{"formula": "a 3-atom Sb cluster on β-Si3N4(10-10) with 4.5 NH2 and 4.5 NH per nm²", "case": "unreacted with the surface", "xc": "rev-vdW-DF2", "remark": "the same calculation in r2SCAN+rVV10 missed its lab check", "energy difference between heaped or upright and flat-lying structures (former minus latter) [eV]": -0.05}